detailed balance with unit sticking on optB88-vdW//rev-vdW-DF2 predicts that Al(CH3)2Cp adsorbed on Al-terminated RuAl(100) (remark: the same calculation in rev-vdW-DF2 missed its lab check on binding energies) has a log10(kd/s⁻¹) for desorption at 200 °C of 2.1, a log10(kd/s⁻¹) for desorption at 300 °C of 5.1 and a log10(kd/s⁻¹) for desorption at 400 °C of 7.3.

harmonic transition-state theory on optB88-vdW//rev-vdW-DF2 predicts that the reaction Ru(C2H5)Cp(CO)2* → Ru(C2H5)Cp(CO)* + CO* on Ru(10-15) (remark: the same calculation in rev-vdW-DF2 missed its lab check on barriers) has a log10 k_fwd (s⁻¹) at 200 °C of 10.2, a log10 k_fwd (s⁻¹) at 300 °C of 10.7, a log10 k_fwd (s⁻¹) at 400 °C of 11.0, a base-10 logarithm of the per-site reverse rate constant in s⁻¹ at 300 °C and unit coverages of -4.6 and a log10 of the probability of reaction per surface impingement from the gas at 300 °C of 0.0.

r2SCAN+rVV10//rev-vdW-DF2 gives SiF₂ on Ir(111) (remark: the same calculation in rev-vdW-DF2 missed its lab check) an energy of adsorption (negative = exothermic) of -3.80 eV and a ΔE_form with HF, SiH₄ and H₂ gases as the energy reference of -4.66 eV.

scalar-relativistic LDA gives a free pair of neutral boron and bismuth atoms (lowest electronic state found, unrestricted calculation) (remark: unlike r2SCAN's) a twice the total spin projection (2S_z) at 1.8 Å of 0.00.

LAK on r2SCAN geometries gives an O atom (neighbours Ga at 1.84 Å (which has 4 O), Ga at 1.87 Å (5 O), In at 2.09 Å (5 O); 2.75 Å from the defect) at an O vacancy holding one H (charge +1; as H on metal; the missing O was bonded to 1 In, 1 Ga and 1 Zn; nearest metals Ga at 2.0 Å, In at 2.3 Å, Zn at 2.5 Å, Ga at 2.8 Å and Ga at 3.2 Å) in amorphous InGaZnO₄ (a-InGaZnO₄) (remark: such values missed their lab check; a learned potential made the glass) a ¹⁷O C_Q of 5.61 MHz and an EFG asymmetry parameter η of 0.36.

PBEsol on r2SCAN geometries predicts that an extra Li atom in hydrogenated amorphous carbon (a-C:H) with 36% H (charge +1, mean over cells) (remark: not checked against measurements; the glass is a bond-switching model) has a migration barrier over 10 Å from the lowest-energy site of 1.07 eV.

HSE06-D3(BJ)//r2SCAN+rVV10 gives the reaction Ga(hfac)* + F* + Hhfac(g) → Ga(hfac)2* + HF(g) at the added Ga atom (originally bonded to 6 F) on GaF₃(01-12) + 1 GaF₃ unit (simulation cell with a 2.01 nm² cross-section parallel to the surface) (remark: not checked against measurements) a reaction energy of the ligand uptake step of -0.62 eV.

r2SCAN gives an In atom (bonded to 6 O; 2.24 Å from the defect) at an O vacancy (charge +2; the missing O was bonded to 1 In and 2 Ga; nearest metals Ga at 1.7 Å, Ga at 1.9 Å, In at 2.2 Å, In at 3.2 Å and Ga at 3.5 Å) in amorphous ternary oxide containing indium and gallium in a mole ratio of 1 to 2 (remark: such values missed their lab check, which had only other elements; a learned potential made the glass) a C_Q (e²qQ/h) of ¹¹⁵In of 134 MHz and an EFG asymmetry parameter η of 0.73.

transition-state theory on r2SCAN+rVV10 predicts that the reaction SiH2Cl2(g) → SiHCl2* + H* (dissociative adsorption) at the two atoms of one dimer (bare Ge and bare Ge) on clean Ge(001)-2×1, strained by −3.0% in its plane (2.41 nm² cell) (remark: this method missed its lab check on barriers) has a log rate (base 10, s⁻¹ per free site) with the gas at 1 Torr as the initial state, at 300 °C of -0.2, a log rate (base 10, s⁻¹ per free site) with the gas at 1 Torr as the initial state, at 400 °C of 0.0, a log rate (base 10, s⁻¹ per free site) with the gas at 1 Torr as the initial state, at 500 °C of 0.2, a log₁₀ of the first-order rate constant for reaction from the adsorbed state, in s⁻¹, at 300 °C of 7.1, a log₁₀ of the first-order rate constant for reaction from the adsorbed state, in s⁻¹, at 400 °C of 7.8 and a log₁₀ of the first-order rate constant for reaction from the adsorbed state, in s⁻¹, at 500 °C of 8.3.

CCSD(T)//PBE0-D3(BJ) gives the gas-phase reaction SeH(NEt2) → Se + HNEt2 (remark: not checked against measurements) a reaction enthalpy ΔHr at T = 298 K of 121.3 kJ mol⁻¹.

r2SCAN+rVV10 gives vacancy-compensated Mg-doped Pca2₁ Hf₀.₅Zr₀.₅O₂, Mg on 3.12% of cation sites and vacancies on 1.56% of O sites ((111) layer, -2% biaxial strain, one quasi-random Zr₁₆Hf₁₅MgO₆₃ structure, lowest polarization-inversion path found with no constraint on the path, 32 formula units) (remark: not checked against measurements) a polarization switching barrier of 27.2 meV per formula unit.

PBE0-D3(BJ)/SMD//B3LYP-D4 predicts that Si–Si backbond rupture by HF in an aqueous medium at a Si(100) site modeled as Si(OH)F-Si on an edge of a Si10 cage with H termination (extra explicit waters: 3, etchant: 1 M, mechanism: associative) (remark: this method missed its lab check; in ωB97M-V/SMD it lies below a neighboring minimum, so is no barrier from that side) has a free energy of the third transition state (2 hydrogen transfers) relative to the isolated reactants at 25 °C of 38.6 kJ mol⁻¹.

r2SCAN+rVV10 predicts that a shorted SrNbO₃(001)/PbZr₀.₅Ti₀.₅O₃(001)/SrNbO₃(001) MFM stack (tetragonal P4mm ferroelectric, SrO electrode termination) (17 cation planes thick, ending in (Zr,Ti)O2, ordered alloy, cubic perovskite SrNbO3 strained to fit the film, abrupt single-domain model, at the interface that the polarization points away from) (remark: not checked against measurements) has a 2D density of Zr(film)···O(electrode) close contacts of 3.1 per nm², a shortest distance from a film zirconium atom to an electrode oxygen atom of 2.35 angstrom, a mean contact distance between the film's zirconium and the electrode's oxygen atoms of 2.35 angstrom, a 2D density of Ti(film)···O(electrode) close contacts of 3.1 per nm², a shortest distance from a film titanium atom to an electrode oxygen atom of 2.39 angstrom and a mean contact distance between the film's titanium and the electrode's oxygen atoms of 2.39 angstrom.

B2GP-PLYP-D3(BJ)//ωB97X-D3(BJ) gives gaseous Zn(SiMe3)2 (name: bis(trimethylsilyl)zinc) (remark: not checked against measurements) a first vertical ionization energy of 7.35 eV, an IE_ad of 6.78 eV, an AEA of 0.05 eV and a VDE (anion) of 0.64 eV.

transition-state theory on r2SCAN+rVV10 gives the reaction Hf(NMe2)4 → Hf(NMe2)3* + NMe2* (Hf(NMe2)4 = tetrakis(dimethylamido)hafnium) on clean Mo(110) surface (surface cell area 1.12 nm², p = 10 Pa) (remark: this method missed its lab check on sticking probabilities; a higher saddle may lie on the way; with estimated vibrations) a log10(ν / s⁻¹) of the reaction out of the adsorbed state at 250 °C of 13.1 and a log10(k/s⁻¹) from the adsorbed state at 250 °C of 8.1.

HSE06 ΔSCF on r2SCAN geometries gives an In atom (with a share of the trapped electrons; neighbours O at 2.17, 2.30, 2.33, 2.36 and 2.43 Å; nearest metal Ga at 2.76 Å; 2.96 Å from the defect) at interstitial H (charge -1; as a hydroxyl; nearest metals Zn at 2.5 Å, Ga at 2.8 Å, In at 2.8 Å, In at 3.0 Å and In at 3.0 Å) in amorphous multicomponent oxide with In, Ga and Zn cations in a mole ratio of 2:1:1 (remark: not checked against measurements; a learned potential made the glass; it may ionize in a larger cell; metals trap two of the electrons, and in HSE06 such forms are almost never as stable as charge +1; without the cell's charged background, about 0.2 eV higher per unit of positive charge) an In 3d core-level binding energy shift relative to the In average in the defect-free film of -0.31 eV.

r2SCAN+rVV10 gives a Zr atom (in Cl3H2HfO3Zr; bonded to 3 O, and to 2 O of the surface) of the adsorbed product of the step Zr-O-H* + HfCl4 → Zr-O-HfCl3* + HCl (earlier: ZrCl4 binds at O-H and loses Cl as HCl, then H2O replaces the grafted group's Cl with OH, releasing HCl (three times)) on α-cristobalite SiO₂(101) surface with 4.9 single silanol groups per nm² (adsorbed at a surface density of 0.61 × 10¹⁴ per cm²) (remark: the product may have lower forms) a d_min(Zr–O) of 1.97 angstrom, a maximum bond distance r_max(Zr–O) of 2.11 angstrom, a shortest Zr(adsorbate)–O(surface) bond length of 1.94 angstrom, a Zr-O bond length to surface (max) of 2.30 angstrom and a height z (z = 0 at the top heavy atom of the adsorbate-free surface) of 1.1 angstrom.

transition-state theory on r2SCAN+rVV10 gives the reaction AsH2C(CH3)3(g) → AsHC(CH3)3* + H* (dissociative adsorption; AsHC(CH3)3 goes to the Si atom and H to the Ge atom) at neighbouring atoms of two dimers in one row (bare Si and bare Ge) on unpassivated, adsorbate-free Si(001) surface, 2×1 (cell cross-section 2.36 nm² parallel to the surface) (remark: this method missed its lab check on barriers; a state with two lone dangling bonds may have a lower, spin-polarized form) a log₁₀ of the first-order rate constant for reaction from the adsorbed state, in s⁻¹, at 400 °C of 10.1, a log₁₀ of the first-order rate constant for reaction from the adsorbed state, in s⁻¹, at 600 °C of 10.7, a log₁₀ of the first-order rate constant for reaction from the adsorbed state, in s⁻¹, at 800 °C of 11.1 and a log₁₀ of the first-order rate constant for reaction from the adsorbed state, in s⁻¹, at 1000 °C of 11.4.

HISS gives interstitial H near the interface of Si3N4 on Si(001) (1.0 Å into the Si from interface 1, bonded to 1 N at charge +1, bonded to 1 Si at charge -1) (remark: one site in one model; the same calculation in HSE06 missed its lab check) an effective correlation energy U_eff at charge state 0 of -0.42 eV.

r2SCAN+rVV10 gives a surface Al atom (bonded to 3 N, and to Cl of the adsorbate; 0.1 Å above the adsorbate-free surface's top heavy atom) beside reacted HCl (split into Cl (on Al) and H (on N)) on bare (10-10) face of AlN (adsorbed at a surface density of 1.08 × 10¹⁴ per cm²) (remark: other products may be lower) a d_min(Al–N) of 1.88 angstrom, a maximum bond distance r_max(Al–N) of 1.91 angstrom and a r(Al_surf–Cl_ads) of 2.14 angstrom.

ωB97X-D3(BJ) gives gaseous Ta(SH)3⁻ (doublet, rearranged, anion of: tris(sulfanyl)tantalum) a smallest Ta–S separation of 2.191 angstrom.

r2SCAN+rVV10 predicts that one In atom on free-standing graphene with a Stone-Wales defect (at its deepest site) (remark: the atom heals the defect) has a d⊥ from the sheet mid-plane of 2.40 angstrom, a net Bader charge of In of 0.71 e and a shortest In–C interatomic distance of 2.79 angstrom.

PBE0-D3(BJ)//ωB97X-D3(BJ) predicts that the gas-phase reaction between CuCl and SiF₂ yielding the insertion product Cu(SiClF₂) (remark: the same calculation in ωB97M-V missed its lab check on transition metals' reaction enthalpies) has an enthalpy change of the reaction at 298 K of -190.6 kJ mol⁻¹.

PBE0-D3(BJ)//ωB97X-D3(BJ) predicts that the gas-phase dissociative ionization e⁻ + SiCpMe3 → SiMe3⁺ + Cp + 2 e⁻ (remark: not checked against measurements) has a thermochemical reaction threshold ΔE(0 K) of 9.33 eV.